Simulation summary

compound  case  functional  remark  result
4H-SiC(0001), with one OH on each top Si atom  reaction OH* + BuSH → SBu* + H2O (BuSH = butanethiol), 0.98 nm² cell  ωB97M-V//r2SCAN+rVV10  r2SCAN+rVV10 missed its lab check on barriers; a higher saddle may lie on the way; on the hexagonally stacked one of this polytype's two terraces  ΔE‡ (from the adsorbed state) 3.44 eV; TS energy relative to separated reactants 2.87 eV
cluster of 3 W atoms on the clean β-Mo<sub>2</sub>N(001) surface  -  GGA-PBEsol  the same calculation in r2SCAN+rVV10 missed its lab check; reactions weren't searched for, so a lower one may exist  energy of a surface-bond-breaking form relative to the ground-state intact form -0.25 eV
elementary step cyclo[C(C(C)(CH<sub>3</sub>))CHCHC(CH<sub>3</sub>)CHCH]* -> cyclo[C(C(C)(CH<sub>3</sub>))CHCHC(CH<sub>2</sub>)CHCH]* + H* on the Ru(0001) surface  -  rev-vdW-DF2  not checked against measurements  energy change of the surface reaction, each species adsorbed on its own -0.31 eV
CHOH(a) → COH(a) + H(a) on the Co(0001) facet  -  rev-vdW-DF2  not checked against measurements  energy change of the surface reaction, each species adsorbed on its own -0.72 eV